Calculations on InGaAlN3 (Cm) with r2SCAN yield a volume of 12.3 Å3/atom. Calculations on tetragonal Ga-Ni-Sn compound Ga2Ni2Sn (P4/mbm, no. 127) with SevenNet-0 (machine-learned potential) yield a volume of 15.0 Å3/atom.